Computed values

Q: What does r²SCAN give for a vacancy of O in monoclinic HfO2 [P21/c] (charge +2, on the O site with 3 Hf at 2.04 to 2.14 Å)?
A: The Bader charge of Hf (one atom 4.2 Å from the defect's centre) is 2.65 e and the Bader charge of O (one atom 4.3 Å from the defect's centre) is -1.33 e.